PET-OMat-S (machine-learned potential) run on cubic PdMn2Cr [Fm-3m] (remark: without LO-TO splitting) finished: highest-frequency Γ mode without LO–TO splitting = 186 cm⁻¹
PBEsol run on orthorhombic SnSiGe2 [Amm2] finished: ΔEf = 0.06 eV atom⁻¹
PBEsol run on MgZn3STe3 [Amm2], +2% uniaxial strain along [100], other dimensions held finished: harmonic mean of the directional hole effective masses = 0.388 m_0, strain energy per atom = 2.326 meV/atom, σ (uniaxial, tension positive) = 1.487 GPa
vdW-DF2 run on hexagonal ZrMgTe2 [P63/mmc] finished: calculated band-gap energy = 0.19 eV
HSE06 run on orthorhombic Ni3Ti3GeSi2 [Imm2] finished: calculated band-gap energy = 0.96 eV
r2SCAN run on LaScAl2O6 [P4/mmm], at 3 GPa finished: harmonic mean of the directional hole effective masses = 0.855 m_0
r2SCAN run on tetragonal Cd5S2Se3 [I4/mmm], -2.4% uniaxial strain along [001] finished: volume per atom = 21.8 Å³/atom
HSE06 run on orthorhombic TlAg2 [Cmcm] (remark: without LO-TO splitting) finished: highest-frequency Γ mode without LO–TO splitting = 130 cm⁻¹
PET-OMat-S (machine-learned potential) run on cubic Mn6Hf2B [Fm-3m] finished: shear modulus (VRH average) = 41.77 GPa, E_Hill = 113.6 GPa, elastic tensor component C11 = 174.0 GPa, elastic tensor component C12 = 115.4 GPa, elastic tensor component C44 = 52.95 GPa, Voigt-Reuss-Hill Poisson ratio ν_VRH = 0.360
PBEsol run on tetragonal AuPdSi4 [P4/mmm] finished: volume per atom = 16.9 Å³/atom
PBEsol run on cubic PoSe3 [Im-3m], +2.25% biaxial strain in the (001) plane, other dimensions held (remark: doubtful) finished: strain energy per atom = 12.12 meV/atom
PBEsol run on orthorhombic WGeO4 [Pnna], -1% biaxial strain in the (001) plane (remark: doubtful: the cell may not be fully relaxed) finished: harmonic mean of the directional hole effective masses = 2.787 m_0
r2SCAN run on tetragonal Ag2Pd3 [P4/mmm], +1% biaxial strain in the (001) plane finished: perpendicular strain ε⊥ along the (001) normal = -1.472 %
r2SCAN run on monoclinic AlGa4Sb5 [Cm], -0.75% uniaxial strain along [0001] finished: strain energy per atom = 0.545 meV/atom, σ (uniaxial, tension positive) = -0.768 GPa
BEEF-vdW run on monoclinic PdVTe4 [Cm] (remark: doubtful: it includes the strain energy of another functional's geometry) finished: ΔEf = -0.24 eV atom⁻¹
GAM run on trigonal Al2FeZr4O [P-3m1] finished: ΔEf = -0.45 eV atom⁻¹
evGW0@r2SCAN run on hexagonal SnClI3 [P63mc] finished: calculated band-gap energy = 4.40 eV
r2SCAN run on tetragonal FeV4O4 [I4/m] finished: calculated band-gap energy = 0.00 eV
HISS run on tetragonal Ga2ZnIr2Co2Fe [P4mm] finished: calculated band-gap energy = 0.00 eV
r2SCAN run on Mn4NiC2As [P-6m2], +0.8% biaxial strain in the (11-20) plane (remark: doubtful) finished: volume per atom = 11.2 Å³/atom
PBEsol run on rhombohedral hexalithium uranate [R-3m], +3% biaxial strain in the (0001) plane, other dimensions held (remark: without LO-TO splitting) finished: highest-frequency Γ mode without LO–TO splitting = 682 cm⁻¹
rev-vdW-DF2 run on rhombohedral In2Hf2C [R-3m] finished: calculated band-gap energy = 0.00 eV
PBEsol run on cubic Pd12Re [Im-3] finished: D_calc = 12.40 g/cm3, mean NN distance = 2.619 angstrom, lattice constant a = 7.318 angstrom, average distance from the Re site to its 12 nearest neighbors = 2.619 angstrom
r2SCAN run on orthorhombic Ti2MoNbO8 [C222], -3% biaxial strain in the (001) plane finished: volume per atom = 12.0 Å³/atom